DFT results

SrTiTa$_2$S$_6$ (strontium titanium tantalum sulfide) (P$\bar{3}$1m, trigonal) / DFT-r2SCAN / width of the photon-energy interval showing hyperbolic behaviour: 0.75 eV / chroma C*: 23 / CIELAB L*: 63 / a* (CIE 1976 L*a*b*): 1 / b* value: 23 / minimum plasma energy over polarizations: 1.09 eV
LiCuTe2 (Pmm2) / r2SCAN+rVV10 / width of the photon-energy interval showing hyperbolic behaviour: 1.50 eV / chroma C*: 12 / CIELAB L*: 69 / a* (CIE 1976 L*a*b*): 0.00 / b* value: 12 / minimum plasma energy over polarizations: 1.47 eV